DFT results

According to HSE06+D3, HgAgSI in Pmma, no. 51 has a theoretical band gap E$_{g}$ of 2.38 eV.